When OH adsorbed on Si-terminated IrSi(011) (axes b < a < c) with 15.3 Si per nm² adsorbed beforehand (1.57 nm² of surface per periodic cell) is calculated with rev-vdW-DF2 (remark: the layer is metastable), the shortest O-Si distance (adsorbate O, surface Si) is 1.66 angstrom and the O–H bond length in the adsorbate is 0.97 angstrom.
We ran r2SCAN ΔSCF on r2SCAN+rVV10 geometries on a surface Cu atom (bonded to 9 Cu, and to C of the adsorbate; 0.1 Å above the adsorbate-free surface's top heavy atom; one of 3 alike) beside the adsorbed product of the step W(CO)6 → W(CO)5* + CO* on clean (111) surface of copper (surface coverage 1.14 nm⁻²) (remark: its lab check passed, but had no case like this; the product may have lower forms) and found that its Cu 2p3/2 core-level binding energy relative to E_F (calibrated against one experimental peak) is 933.00 eV, its ΔE_B(Cu 2p3/2) relative to the substrate line is 0.20 eV, its initial-state component of the Cu 2p3/2 binding energy shift with respect to the substrate line is 0.25 eV and its core-hole screening contribution to the Cu 2p3/2 BE shift relative to the substrate signal is -0.05 eV.